SrScSi<sub>4</sub>N<sub>7</sub> [#186]; r2SCAN; vibrational free energy (50 K) 97 meV/atom; vibrational free energy (100 K) 96 meV/atom; vibrational free energy (200 K) 91 meV/atom; vibrational free energy (298 K) 81 meV/atom; vibrational free energy (600 K) 19 meV/atom; vibrational free energy (1000 K) -114 meV/atom
Sr<sub>3</sub>Te<sub>2</sub>S [#164]; r2SCAN+rVV10; vibrational free energy (50 K) 21 meV/atom; vibrational free energy (100 K) 15 meV/atom; vibrational free energy (200 K) -11 meV/atom; vibrational free energy (298 K) -49 meV/atom; vibrational free energy (600 K) -209 meV/atom; vibrational free energy (1000 K) -481 meV/atom
Pr<sub>3</sub>UO<sub>6</sub>Cl<sub>3</sub> [#176]; r2SCAN; vibrational free energy (50 K) 48 meV/atom; vibrational free energy (100 K) 45 meV/atom; vibrational free energy (200 K) 31 meV/atom; vibrational free energy (298 K) 8 meV/atom; vibrational free energy (600 K) -103 meV/atom; vibrational free energy (1000 K) -307 meV/atom
Ba<sub>3</sub>Ta<sub>4</sub>O<sub>12</sub> (barium tantalum oxide) [#229]; r2SCAN; vibrational free energy (50 K) 59 meV/atom; vibrational free energy (100 K) 58 meV/atom; vibrational free energy (200 K) 47 meV/atom; vibrational free energy (298 K) 29 meV/atom; vibrational free energy (600 K) -64 meV/atom; vibrational free energy (1000 K) -244 meV/atom
Sr<sub>3</sub>TeSe<sub>2</sub> [#164]; r2SCAN+rVV10; vibrational free energy (50 K) 20 meV/atom; vibrational free energy (100 K) 14 meV/atom; vibrational free energy (200 K) -12 meV/atom; vibrational free energy (298 K) -50 meV/atom; vibrational free energy (600 K) -211 meV/atom; vibrational free energy (1000 K) -485 meV/atom
SrAs<sub>2</sub>O<sub>6</sub> [#193]; r2SCAN; vibrational free energy (50 K) 79 meV/atom; vibrational free energy (100 K) 78 meV/atom; vibrational free energy (200 K) 70 meV/atom; vibrational free energy (298 K) 57 meV/atom; vibrational free energy (600 K) -18 meV/atom; vibrational free energy (1000 K) -171 meV/atom
tetragonal CsHF<sub>2</sub>; r2SCAN; vibrational free energy (50 K) 81 meV/atom; vibrational free energy (100 K) 75 meV/atom; vibrational free energy (200 K) 53 meV/atom; vibrational free energy (298 K) 24 meV/atom; vibrational free energy (600 K) -101 meV/atom; vibrational free energy (1000 K) -317 meV/atom
Mn<sub>2</sub>V<sub>3</sub>O<sub>8</sub> (manganese vanadium oxide) [#12]; r2SCAN+U; vibrational free energy (50 K) 68 meV/atom; vibrational free energy (100 K) 67 meV/atom; vibrational free energy (200 K) 59 meV/atom; vibrational free energy (298 K) 44 meV/atom; vibrational free energy (600 K) -37 meV/atom; vibrational free energy (1000 K) -200 meV/atom